When a Ga atom (neighbours O at 1.82, 1.86 and 1.94 Å; nearest metal Zn at 2.83 Å; 1.87 Å from the defect) with the most spin in its sphere at an O vacancy (charge +1; the missing O was bonded to 1 Ga and 2 Zn; nearest metals Ga at 1.9 Å, Zn at 2.3 Å, Zn at 2.3 Å, Zn at 3.1 Å and In at 3.7 Å) in low-density a-InGaZnO4 model with ρ = 5.24 g·cm⁻³ is calculated with HSE06 on r²SCAN geometries (remark: not checked against measurements; a learned potential made the glass; this method's Ga and In couplings were 30 to 70% too small in two measured radicals; the isotropic part lacks core polarization; this form is never the stable one in HSE06), the A_iso(⁶⁹Ga) is 2855 MHz, the ⁶⁹Ga hyperfine tensor eigenvalue closest to zero is 2779 MHz, the principal ⁶⁹Ga HFCC (middle in magnitude) is 2781 MHz and the ⁶⁹Ga hyperfine principal value (largest in magnitude) is 3005 MHz. We ran r2SCAN on a Ga atom (neighbours O at 1.79, 1.83 and 1.86 Å; nearest metal Zn at 2.78 Å; 1.91 Å from the defect) with the most spin in its sphere at an O vacancy (charge +1; the missing O was bonded to 1 Ga and 2 Zn; nearest metals Zn at 1.7 Å, Ga at 1.9 Å, Zn at 2.1 Å, Ga at 3.1 Å and Ga at 3.4 Å) in a-Ga-Zn-O (cation ratio Ga:Zn = 1:1) (remark: not checked against measurements; a learned potential made the glass; this method's Ga and In couplings were 30 to 70% too small in two measured radicals; the isotropic part lacks core polarization; this form is never the stable one in HSE06) and found that its A_iso(⁶⁹Ga) is 1062 MHz, its ⁶⁹Ga hyperfine tensor eigenvalue closest to zero is 996 MHz, its principal ⁶⁹Ga HFCC (middle in magnitude) is 997 MHz and its ⁶⁹Ga hyperfine principal value (largest in magnitude) is 1192 MHz. We ran r2SCAN on a Ga atom (neighbours O at 1.82, 1.84 and 1.93 Å; H at 1.60 Å; nearest metal Ga at 2.71 Å; 1.6 Å from the defect) at an O vacancy holding one H (charge 0; as H on metal; the missing O was bonded to 3 Ga; nearest metals Ga at 1.6 Å, Ga at 2.1 Å, Ga at 2.1 Å, Zn at 3.4 Å and Ga at 3.5 Å) in a-Ga-Zn-O (cation ratio Ga:Zn = 2:1) (remark: not checked against measurements; a learned potential made the glass; this method's Ga and In couplings were 30 to 70% too small in two measured radicals; the isotropic part lacks core polarization; this form is never the stable one in HSE06) and found that its A_iso(⁶⁹Ga) is 760 MHz, its ⁶⁹Ga hyperfine tensor eigenvalue closest to zero is 731 MHz, its principal ⁶⁹Ga HFCC (middle in magnitude) is 734 MHz and its ⁶⁹Ga hyperfine principal value (largest in magnitude) is 815 MHz. We ran r2SCAN on a Ga atom (neighbours O at 1.83, 1.84 and 1.85 Å; H at 1.86 Å; nearest metal Ga at 2.92 Å; 1.81 Å from the defect) at an O vacancy holding one H (charge 0; as H on metal; the missing O was bonded to 3 Ga; nearest metals Ga at 1.8 Å, Ga at 1.9 Å, Ga at 2.3 Å, Ga at 2.9 Å and Ga at 3.3 Å) in a-Ga-Zn-O (cation ratio Ga:Zn = 5:1) (remark: not checked against measurements; a learned potential made the glass; this method's Ga and In couplings were 30 to 70% too small in two measured radicals; the isotropic part lacks core polarization; this form is never the stable one in HSE06) and found that its A_iso(⁶⁹Ga) is 610 MHz, its ⁶⁹Ga hyperfine tensor eigenvalue closest to zero is 568 MHz, its principal ⁶⁹Ga HFCC (middle in magnitude) is 572 MHz and its ⁶⁹Ga hyperfine principal value (largest in magnitude) is 689 MHz.